DFT results

Cd2SnS2Se(11-20) slab (P3m1), d_slab = 7.9 Å / GGA-PBEsol / computed bandgap 0.5 eV
Y3ScO6 (R-3), substitutional P on the O site (P(O)) (site 2 of 2), 1/24 substitution / r²SCAN / substitution energy 7.0 eV
Mn4RhAu3Sb4 (P-43m) / LAK / heat of formation -0.3 eV per atom
ordered Zr0.4Ti0.6C (Immm) / r²SCAN / average DOS within approximately ±0.2 eV of the Fermi level 0.132 states/eV per atom
ilmenite-type MgGeO3 (R-3), Pb substituting for Mg, 1 in 8 / r²SCAN+rVV10 / substitution energy 6.2 eV
Ga2NP (Cm), (010) surface, 5.3 Å film / r²SCAN+rVV10 / IP 5.5 eV
Pt2NiAl3 (R3m) / r²SCAN+rVV10 / heat of formation -0.7 eV per atom
CoPt, (10-10)-cut slab, roughly 9 Å in thickness, outermost Pt sites occupied by Ni / HSE / average DOS within approximately ±0.2 eV of the Fermi level 0.292 states/eV per atom / spin polarization near E_F -15.76 % / largest single-site spin moment (m_max) 2.281 μB
ScNi4Au (F-43m), neutral Au vacancy defect (v(Au)), 24-atom supercell / SCAN / average DOS within approximately ±0.4 eV of the Fermi level 0.959 states/eV per atom
Ba4Pd4Li3AgZn4 (R3m) / DFT-LDA (remark: doubtful: it includes the strain energy of another functional's geometry) / heat of formation -0.4 eV per atom
cadmium diarsenide (CdAs2) (I4122), substitutional Au on the Cd site (Au(Cd)), 1/8 substitution / r²SCAN / substitution energy 1.1 eV
Y6Au5Sn(010) slab (Cmmm), d_slab = 7.6 Å / HSE / average DOS within approximately ±0.2 eV of the Fermi level 0.589 states/eV per atom